First-principles data

formula, space group, system, method, result
Fe2Ni9Pb, P4/mmm, -, BEEF-vdW, net magnetic moment μ 0.87 μB/atom
Sc6S, P-31m, -, r2SCAN, density of states within about 0.2 eV of the Fermi energy 1.221 states/eV per atom
CuAg3Hg2Si2S8, P1, -, r2SCAN, average electron effective mass 0.20 m_e
KMg4PAs2, P4/mmm, at 3 GPa, HSE06, volume strain ε_V -8.348 %